DFT results

We ran PBEsol on the band of the antisymmetric deformation of CH3 bonded to C (mixed with the scissor of CH2 bonded to C and N; 4 modes per cell) at the reacting site after the step O-H* + SiMe3(NEt2) → O-SiMe2(NEt2)* + CH4 on α-cristobalite SiO2(101) with a single-silanol density of 4.9 nm⁻² (1.6 nm² cell) (remark: not checked against measurements; the product may have lower forms) and found that its infrared intensity (per cell, field normal to the surface) is 5.8 km/mol.